Calculated properties

Q: What does LAK + Landauer transport give for the (101)[010] symmetric tilt grain boundary in θ-CuAl2 (remark: the same calculation in r2SCAN missed its lab check on pure metals' clean boundaries; a lower structure of the clean boundary exists)?
A: The specific resistance is 0.678 fΩ m², the mean electron reflection probability is 39.3 % and the Landauer conductance per area is 0.5804 ×10¹⁵ S/m².

Task: estimate the harmonic transition-state theory on r2SCAN+rVV10//rev-vdW-DF2 result for the reaction Rh(acac)(CO)2* → Rh(acac)(CO)* + CO* on Rh(111) precovered with 5.7 NH per nm² (1.57 nm² cell, acac: acetylacetonate) (remark: the same calculation in rev-vdW-DF2 missed its lab check on clean surfaces' barriers; the slab's lower magnetic state isn't used; may be too fast, as any rise to the separated fragments isn't counted).
Answer: log10 of the forward rate constant in s⁻¹ (200 °C) 9.9, log10 of the forward rate constant in s⁻¹ (300 °C) 10.5, log10 of the forward rate constant in s⁻¹ (400 °C) 10.9 and log10 of the reaction probability per collision from the gas (300 °C, if the layer doesn't block it) 0.0

Task: estimate the HSE06-D3(BJ)//r2SCAN+rVV10 result for the reaction Sn (second layer) + Si (top layer) → Sn (top layer) + Si (second layer) (direct exchange between the top two layers; the two bonded atoms swap places directly, with no adatom or vacancy to help) on clean Si(001)-2×1 with −3.0% in-plane biaxial strain (in-plane supercell area 2.22 nm²) (remark: not checked against measurements).
Answer: activation barrier 1.04 eV and reverse barrier 1.89 eV

Task: estimate the harmonic transition-state theory on rev-vdW-DF2 result for the reaction Mo(CH2CHCH2)Cp(CO)2* → Mo(CH2CHCH2)Cp(CO)* + CO* on Mo(110) (remark: this method missed its lab check on barriers; it probably has a faster way to split).
Answer: log10 of the forward rate constant in s⁻¹ (200 °C) 8.9, log10 of the forward rate constant in s⁻¹ (300 °C) 9.7, log10 of the forward rate constant in s⁻¹ (400 °C) 10.2, log10 of the backward rate constant in s⁻¹ (300 °C, per site at unit coverages) 8.2 and log10 of the reaction probability per collision from the gas (300 °C) 0.0

Task: estimate the r2SCAN with HSE06 band edges result for a manganese interstitial defect in α-aluminum(III) oxide (remark: a lower state may be missing; less sure for a partly filled d or f shell; the host's gap may be too narrow).
Answer: transition level above valence band (+2/+1) 4.80 eV and transition level below conduction band (+2/+1) 3.30 eV

Q: What does r2SCAN+SOC give for orthorhombic In2Mg5 (Ibam) (after r2SCAN structural relaxation, unit cell with c < a < b)?
A: The ballistic conductance per area (across the (111) plane) is 0.459 ×10¹⁵ S/m².

Q: What does rev-vdW-DF2//r2SCAN+rVV10 give for the reaction 1/2 S2(g) → S(surface) on initially bare Al(110), after adsorbing 17.8 S per nm² (0.90 nm² cell) (remark: r2SCAN+rVV10 missed its lab check; a rebuilt layer, which a real surface needn't reach)?
A: The mean reaction energy (from zero up to this coverage) is -2.56 eV and the mean reaction energy (from 13.3 per nm² up to this coverage) is -2.43 eV.

Q: What does r2SCAN give for a Si dangling bond (backed by two Si and one O) near the interface of Al2O3/SiO2 on Si(001) (0.6 Å into the Si from interface 1, the upper (001) face of Si against SiO2, Fermi level at the VBM of Si, against H2 molecules) (remark: one site in one model; not checked against measurements)?
A: The formation energy from the H-passivated site (charge +1) is 1.39 eV, the formation energy from the H-passivated site (charge 0) is 1.32 eV and the formation energy from the H-passivated site (charge -1) is 2.18 eV.